Calculated properties

| compound | space group | theory | p-type Fermi surface complexity factor calculated with the HSE06 hybrid functional | minimum effective mass of holes over all directions at the HSE06 level [m₀] | maximum effective mass of holes over all directions with the HSE06 hybrid functional [m₀] | minimum vertical separation between the two highest valence bands near the VBM (HSE06) [eV] | assured HSE06 complexity factor for holes | assured hole density-of-states effective mass (HSE06) [m₀] |
|---|---|---|---|---|---|---|---|---|
| Ag2CdSiTe2S2 | C2 | HSE06 hybrid DFT | 1.2 | 0.58 | 1.08 | 0.16 | 1.0 | 0.73 |
| chalcopyrite AgGaS2 | I-42d | HSE06 hybrid DFT | 1.2 | 0.69 | 1.23 | 0.20 | 1.2 | 1.13 |